{"compound": "FrTlInCl₃", "space_group": "Cmmm", "method": "PET-MAD-S 1.6 (machine-learned potential)", "remark": "doubtful: the cell and its end members may not have kept one structure", "formation energy referenced to the I4/mmm phases of FrTl₂Cl₃ and FrIn₂Cl₃ [meV/atom]": 1.087}